First-principles data

orthorhombic Sn2SbNbO6 (Pmm2) by MACE-MPA-0 (machine-learned potential) (remark: without LO-TO splitting) -> highest-frequency Γ mode without LO–TO splitting 759 cm⁻¹
monoclinic ordered PtNiGe0.5Si1.5 (Pm) by GGA-PBEsol -> V/N 13.9 Å^3/atom
WReO6, freestanding sheet, +2.4% biaxial strain in its plane by GGA-PBE (remark: doubtful) -> electronic density of states near the Fermi level (within about 0.2 eV) 0.264 states/eV per atom
rhombohedral YIn2GaO6 (R3) by GGA-PBE -> formation enthalpy -2.08 eV/atom
monoclinic In6PAs2Sb3 (Pm) by HSE06 hybrid DFT -> calculated band gap E_g 0.00 eV
L10 PtHg by PET-OMat-S (machine-learned potential) -> VRH shear modulus G 33.32 GPa, polycrystalline Young's modulus (Hill) 92.70 GPa, C11 196.0 GPa, C12 105.4 GPa, C13 123.9 GPa, C33 176.6 GPa
orthorhombic ordered In0.5Ga0.5P0.5As0.5 (Pmm2) by PET-OMat-S (machine-learned potential) -> V/N 25.1 Å^3/atom
Sr2FePtO6 (P4/mmm) by PET-OMat-S (machine-learned potential) -> V/N 12.6 Å^3/atom
W3S4Se2, sheet by GGA-PBE (remark: doubtful) -> electron affinity (EA) 3.24 eV
orthorhombic ordered W0.5Mo0.5O3 (Pmm2), -4.5% biaxial strain in the (001) plane by GGA-PBEsol -> mean in-plane normal stress in the tension-positive convention -15.94 GPa
trigonal ordered Sc0.5Ga0.5N (P3m1) by GW (G0W0 from PBE) -> calculated band gap E_g 2.92 eV
hexagonal PbCdTe2 (P-6m2) by r2SCAN+rVV10 -> V/N 41.4 Å^3/atom